Simulation summary

| formula | symmetry | functional | result |
|---|---|---|---|
| RhPdAu7 | Imm2, orthorhombic | r²SCAN | mean distance from Au to its 12 nearest neighbours 2.879 Å |
| Mg3PdAu5Zn3 | Imm2, orthorhombic | PBEsol | mean distance from Au to its 12 nearest neighbours 2.886 Å |
| FeCoNiAu3 | Pm, monoclinic | PBEsol | mean distance from Au to its 12 nearest neighbours 2.719 Å |
| Pd4AgAu2 | C2/c, monoclinic | r²SCAN | mean distance from Au to its 12 nearest neighbours 2.832 Å; mean distance from Ag to its 12 nearest neighbours 2.830 Å |
| Au9Cu | P2/m, monoclinic | r²SCAN | mean distance from Au to its 12 nearest neighbours 2.923 Å |
| CoPdAu2Ni3 | Imm2, orthorhombic | PBEsol | mean distance from Au to its 12 nearest neighbours 2.692 Å |
| Li3Au8 | C2/m, monoclinic | r²SCAN | mean distance from Au to its 12 nearest neighbours 2.855 Å |